When an unsupported (010) nanosheet comprising 6 cationic layers of orthorhombic Pca21-ZrO$_{2}$ (P ∥ c, 1 H$_{2}$O(ads) per face, 27 Å² cell) is calculated with r2SCAN+rVV10 (remark: not checked against measurements), the ⟨d$_{bond}$⟩ in cation layer 1 from the surface (both faces averaged) is 2.115 Å, the ⟨d$_{bond}$⟩ in cation layer 2 from the surface (both faces averaged) is 2.149 Å and the ⟨d$_{bond}$⟩ in cation layer 3 from the surface (both faces averaged) is 2.152 Å.

We ran r2SCAN+rVV10//rev-vdW-DF2 on the reaction CH3NCH2* → CH2NCH2* + H* on Ir(111) (remark: the same calculation in rev-vdW-DF2 missed its lab check) and found that its reaction barrier measured from the adsorbed reactant is 0.88 eV and its transition-state energy relative to the gas-phase reactant is -1.39 eV.

We ran r2SCAN with HSE06 band edges + a polaron self-interaction correction on a Bi-for-Si substitution in α-Si$_{3}$N$_{4}$ (P31c) (at the 6c position, 4 × N at ⟨d⟩ = 1.74 Å) (remark: spin-orbit coupling matters here, and is left out; a charge may not be stable; the host's gap may be too narrow; this method missed its lab check) and found that its ε(-/0) − E$_{v}$ is 2.53 eV and its E$_{c}$ − ε(-/0) is 3.60 eV.

We ran DFT-HSE06 on In on W's site in 2H-WSe2 (P63/mmc) (remark: not checked against measurements) and found that its highest stable charge q is 0.00 e and its lowest thermodynamically stable charge state is -2 e.

We ran a collision-limit estimate on ωB97M-V//PBE0-D3(BJ) on the gas-phase reaction B(allyl)Cl2 → BCl2 + allyl (remark: not checked against measurements) and found that its log10 of the upper limit to the high-pressure-limit rate constant (s⁻¹) at 200 °C is -23.2, its log10 of the upper limit to the high-pressure-limit rate constant (s⁻¹) at 300 °C is -15.9 and its log10 of the upper limit to the high-pressure-limit rate constant (s⁻¹) at 400 °C is -10.8.

When the reaction SiH2Br* → SiH2* + Br* on Si-terminated hexagonal MoSi2(10-11) is calculated with harmonic transition-state theory on r2SCAN+rVV10//rev-vdW-DF2 (remark: the same calculation in rev-vdW-DF2 missed its lab check on barriers), the log10(k$_{1}$/s⁻¹), forward step, T = 200 °C is 12.0, the log10(k$_{1}$/s⁻¹), forward step, T = 300 °C is 12.1 and the log10(k$_{1}$/s⁻¹), forward step, T = 400 °C is 12.1.

We ran a mean-field microkinetic model on rev-vdW-DF2 (worse than guessing on published processes) on thermal ALD of Ru on Ru(0001) from Ru(CH2CHCH2)2(cod), then HI, then H2 (doses: 10 Pa for 2 s then 100 Pa for 10 s then 100 Pa for 10 s, with 5 s purges, cod: 1,5-cyclooctadiene) (remark: this model missed its lab check; the model has no sink for the precursor's carbon, so any that stays limits growth; no growth of Ru, with solid C favoured; that may be false, as this functional puts deposition too far uphill) and found that its net Ru deposition per ALD cycle at 100 °C is 0.00 atoms/nm², its net Ru deposition per ALD cycle at 200 °C is 0.00 atoms/nm², its net Ru deposition per ALD cycle at 300 °C is 0.00 atoms/nm² and its net Ru deposition per ALD cycle at 400 °C is 0.089 atoms/nm².

We ran DFT-r2SCAN on antipolar orthorhombic (Pbca) ZrO2 with Pb on 9.38% of the cation sites and compensating vacancies on 4.69% of the O sites (stress-free, one quasi-random Zr29Pb3O61 cell) (remark: not checked against measurements) and found that its E − E_Pca2_1 is -4.0 meV per formula unit.

We ran r2SCAN-D4//ωB97X-D3(BJ) on gaseous Ga(SiH3)2 (name: bis(silyl)gallium) (remark: not checked against measurements) and found that its ionization energy without geometry relaxation is 7.23 eV, its adiabatic ionization energy is 6.36 eV, its VEA is 1.19 eV, its adiabatic electron affinity is 1.83 eV and its vertical detachment energy of the anion is 2.42 eV.

We ran PBE0-D3(BJ)/SMD//B3LYP-D4 with no outer waters on the reaction [BiCl$_{2}$(H$_{2}$O)$_{6}$]⁺ + Cl⁻ ⇌ [BiCl$_{3}$(H$_{2}$O)$_{3}$] + 3 H$_{2}$O in aqueous solution (remark: the same calculation in ωB97M-V/SMD missed its lab check; the method's mean absolute error on like measurements is 8.8 log units) and found that its log stability constant (log₁₀ K) at 25 °C is 12.8.

When an isolated neutral Pt–Hg atom pair (lowest electronic state found, unrestricted calculation) is calculated with scalar-relativistic MP2 (remark: unlike r2SCAN's), the N$_{α}$ − N$_{β}$ at R = 0.45 Å is 2.

When the gas-phase reaction In(iPr-fmd)3 + NH3 → In(NH2)(iPr-fmd)2 + HiPr-fmd (iPr-fmd: N,N'-diisopropylformamidinato) is calculated with transition-state theory on r2SCAN-D4//PBE0-D3(BJ) (remark: not checked against measurements; the saddle lies below the separated products; the barrier from the reactants' complex may be much higher), the log10 of the pseudo-first-order rate coefficient (s⁻¹) at 200 °C under 100 Pa of the co-reactant is 2.8, the log10 of the pseudo-first-order rate coefficient (s⁻¹) at 300 °C under 100 Pa of the co-reactant is 3.9 and the log10 of the pseudo-first-order rate coefficient (s⁻¹) at 400 °C under 100 Pa of the co-reactant is 3.9.

We ran ωB97M-V//ωB97X-D3(BJ) on the reaction SiH$_{2}$I(g) + e⁻ → SiHI(g) + H⁻(g) (remark: not checked against measurements) and found that its thermodynamic threshold energy at 0 K is 1.63 eV.

When an O atom (in C5H8O2; bonded to H and C; donating an H bond to O) of reacted acetylacetone (enol) (turned into C6H11O2 (with CH3 from the slab, on Si)) on (101) face of alpha-cristobalite SiO$_{2}$ with 2.4 O-bound trimethylsilyl groups and 2.4 OH groups per square nanometre (surface concentration Γ = 0.61 nm⁻²) is calculated with r2SCAN ΔSCF on r2SCAN+rVV10 geometries (remark: its lab check passed, but had no case like this; one of several forms of this termination; other products may be lower), the oxygen 1s ionisation energy referred to the adsorbate-free surface's vacuum level after calibration against a single measured line is 537.25 eV, the O 1s binding energy shift relative to the substrate peak is -0.02 eV, the initial-state contribution to the O 1s core-level shift relative to the substrate peak is 0.03 eV and the O 1s core-level shift from the substrate line (final-state part only) is -0.05 eV.

We ran r2SCAN+rVV10 on NH2 adsorbed on hydroxylated wurtzite ZnO(10-10), with 3.0 terminal OH, 3.0 bridging OH and 3.0 H2O per nm² (coverage 0.75 per nm², intact) (remark: not checked against measurements) and found that its adsorption energy (negative if bound) is -0.53 eV.

When an O atom (neighbours In at 2.07 Å (which has 6 O), In at 2.10 Å (6 O), In at 2.10 Å (5 O); 2.62 Å from the defect) at interstitial H (charge -1; as H on metal; nearest metals In at 1.8 Å, In at 2.1 Å, In at 3.1 Å, In at 3.5 Å and In at 3.7 Å) in amorphous indium-gallium oxide (3:1 In:Ga) is calculated with DFT-r2SCAN (remark: such values missed their lab check; a learned potential made the glass; usually not the lowest form at this charge), the oxygen-17 quadrupolar coupling C_Q is 5.77 MHz and the quadrupolar asymmetry is 0.23.

We ran r2SCAN+rVV10 on rev-vdW-DF2 geometries on an ordered monolayer of the phosphonic acid C2H7O3P (R-PO(OH)2 → RPO3H* + H*, R = ethyl, H* on a surface anion) on clean anatase TiO$_{2}$(101) surface (molecules packed at 5.17 per nm², 2 to a cell) (remark: not checked against measurements; protons moved, so the layer isn't quite the equation's product) and found that its per-molecule reaction energy ΔE$_{r}$ (from the uncoated surface and gaseous reactant, ΔE$_{r}$ < 0 favorable) is -2.19 eV.

We ran rev-vdW-DF2 on Ta(CH$_{3}$)(NH)Cl$_{2}$ adsorbed on (10$\bar{1}$1)-oriented ε-TaN terminated by nitrogen atoms (remark: this method missed its lab check; some starts fell apart, so it may be short-lived) and found that its formation energy relative to Ta(s), CH$_{4}$(g), HCl(g), NH$_{3}$(g) and H$_{2}$(g) is -5.42 eV.

We ran r2SCAN-D4//ωB97X-D3(BJ) on the gas-phase ion-pair formation e⁻ + Si(NH2)(NMe2)2 → Si(NH2)(NMe2)⁺ + NMe2⁻ + e⁻ (remark: not checked against measurements) and found that its thermodynamic threshold energy at 0 K is 9.13 eV.

We ran r2SCAN+rVV10//rev-vdW-DF2 on SiH$_{2}$F$_{2}$/CoSi(100) with mixed Co/Si termination (remark: the same calculation in rev-vdW-DF2 missed its lab check on binding energies; some starts fell apart, so it may be short-lived; the slab's lower magnetic state isn't used) and found that its adsorption free energy in the harmonic approximation at 200 °C and 10 Pa is -0.25 eV, its adsorption free energy in the harmonic approximation at 300 °C and 10 Pa is -0.01 eV and its adsorption free energy in the harmonic approximation at 400 °C and 10 Pa is 0.23 eV.

When an O atom (bonded to 2 Ga and 1 Zn; 2.82 Å from the defect) at an O vacancy holding one H (charge -1; as H on metal; the missing O was bonded to 3 In and 1 Ga; nearest metals In at 2.2 Å, In at 2.2 Å, Ga at 2.6 Å, In at 2.9 Å and In at 3.0 Å) in amorphous 4:1:1 indium-gallium-zinc oxide is calculated with DFT-r2SCAN (remark: such values missed their lab check; a learned potential made the glass; metals trap two of the electrons, and in HSE06 such forms are almost never as stable as charge +1; includes a lasting rearrangement of the glass), the oxygen-17 quadrupolar coupling C_Q is 3.93 MHz and the quadrupolar asymmetry is 0.57.

We ran DD-r2SCAN on Hg on a lattice site in alpha-Ge (net magnetization 2 μB (q = 0), 1 μB (q = -1)) (remark: the spin is unsure; depends on the cell's size; such barriers missed their lab check, and real ones can be far lower) and found that its activation barrier for capture of an electron at charge 0, Marcus model is 1.89 eV and its Marcus barrier for hole capture in charge state -1 is 0.14 eV.

We ran ωB97M-V//ωB97X-D3(BJ) on the RhCl + Br⁺ + 2e⁻ channel in the electron ionization of gas-phase RhClBr (remark: not checked against measurements) and found that its thermodynamic threshold energy at 0 K is 14.16 eV.

We ran PBEsol on r2SCAN+rVV10 geometries on a superlattice of alternating rutile TiO$_{2}$ and SnO$_{2}$ layers in the (100) orientation (m = 5 and n = 1 cation layers, stress σ = 0, SG P2/m, parent rutile basis) (remark: this method missed its lab check; the rutile cell can't hold a distortion that may lower it) and found that its ε$_{∞}$ along a is 6.61, its high-frequency dielectric constant along b is 6.79 and its c-axis electronic dielectric constant is 8.05.

When the dissociative (e,2e) ionization of gas-phase InF(NH$_{2}$)$_{2}$ to NH$_{2}$⁺ and neutral InF(NH$_{2}$) is calculated with CCSD(T)//ωB97X-D3(BJ) (remark: not checked against measurements), the thermodynamic threshold energy at 0 K is 14.15 eV.

When tetrakis(dimethylamido)hafnium adsorbed on a full inhibitor layer of butylphosphonic acid (bound by BuPO3H2 → PC4H10O3* + ½ H2; 5.9 per nm²), less one molecule per cell, on bare Mo(110) (1.54 nm² cell) is calculated with transition-state theory on r2SCAN+rVV10 (remark: not checked against measurements; the reference layer relaxed to a lower form; with estimated vibrations), the base-10 logarithm of the rate constant for desorption of the intact molecule in s⁻¹ at 150 °C is 12.9.

We ran HSE06 (partly with r2SCAN force constants) + T-matrix and Boltzmann transport on Br on Ge's site in zinc-blende GeSi (F-43m) (ordered model, charge +1, no free-carrier scattering) (remark: the same calculation in r2SCAN missed its lab check on dopants that give free carriers; rough, as its electronic state depends on the k-points; the real, disordered material conducts heat much less well; rough, as an atom is too loosely held to be harmonic) and found that its κ$_{lat}$(300 K) at a defect concentration of 1×10¹⁷ cm⁻³ is 131 W/(m K), its lattice thermal conductivity at room temperature for a defect concentration of 1 × 10¹⁸ cm⁻³ is 118 W/(m K), its lattice heat conductivity for 1 × 10¹⁹ defects per cubic centimeter at room temperature is 81.7 W/(m K), its 300 K lattice thermal conductivity at a defect density of 1E20 cm-3 is 35.9 W/(m K) and its phononic thermal conductivity at room temperature with 1 × 10²¹ defects per cubic centimetre is 12.3 W/(m K).

We ran DFT-r2SCAN on an Al-for-B substitution in cubic BP (zero net charge) and found that its nearest-neighbor Al–P distance (4 P atoms) is 2.21 Å and its longitudinal force constant Φ$_{L}$(Al–P) for the 4 P atoms nearest to Al is 14.1 eV/Å².

We ran r2SCAN+rVV10 on wurtzite Al0.83Sc0.17N with Lu on 2.08% of the cation sites (stress-free, one quasi-random Al39Sc8LuN48 cell) and found that its mean basal-plane Born effective charge of N (⊥ c) is -2.66 e and its mean Z*$_{zz}$ of N (z ∥ c) is -2.81 e.

We ran DFT-r2SCAN on an In atom (bonded to 5 O; 3.34 Å from the defect) at interstitial H (charge -1; as H on metal; nearest metals Ga at 1.6 Å, Zn at 2.4 Å, In at 2.7 Å, In at 3.3 Å and In at 3.3 Å) in amorphous 2:1:1 indium-gallium-zinc oxide (remark: not checked against measurements; a learned potential made the glass; usually not the lowest form at this charge; without the cell's charged background, about 0.2 eV higher per unit of positive charge; with the core hole its sign may differ) and found that its initial-state contribution to the In 1s binding energy shift from the average over In atoms in the defect-free film is -0.12 eV and its initial-state In 1s core-level shift (CLS) from the same atom's binding energy in the pristine structure is -0.06 eV.

We ran LAK on r2SCAN geometries on a Ga atom (neighbours O at 1.79, 1.89 and 1.90 Å; nearest metal Ga at 2.98 Å; 1.7 Å from the defect) with the most spin in its sphere at an O vacancy (charge +1; the missing O was bonded to 1 In, 1 Ga and 2 Zn; nearest metals Ga at 1.7 Å, In at 2.4 Å, Zn at 2.4 Å, Zn at 2.9 Å and Zn at 3.4 Å) in amorphous InGaZnO4 (cooled at 270 K/ps) (remark: a learned potential made the glass; the structure isn't a minimum in HSE06; this form is never the stable one in HSE06) and found that its s-like net spin within the atom's PAW radius is 0.079 electrons, its p-orbital spin population in the atom's PAW sphere is 0.091 electrons and its atomic d spin population ρ$_{d}$ within the PAW radius is 0.012 electrons.

When an As dangling bond (backed by one Al, one Ga and one In) near the interface of Al$_{2}$O$_{3}$ on As-terminated In$_{0.5}$Ga$_{0.5}$As(001) (1.0 Å into the In0.5Ga0.5As from interface 2, the lower As-terminated (001) face of In0.5Ga0.5As against Al2O3, total charge 0, reaction: As• + H2 → As-H + H) is calculated with HISS + transition-state theory with a kT/h prefactor (remark: one path at one site in one model; the dangling bond's spin starts on another atom; the released atom ends up bonded, not free; not checked against measurements), the log10 k$_{f}$ (k$_{f}$ in s⁻¹, ZPE-corrected) at 125 °C is 1.7, the log10 k$_{f}$ (k$_{f}$ in s⁻¹, ZPE-corrected) at 400 °C is 6.5, the log10 of the ZPE-corrected reverse rate constant in s⁻¹ at 125 °C is 10.6 and the log10 of the ZPE-corrected reverse rate constant in s⁻¹ at 400 °C is 11.8.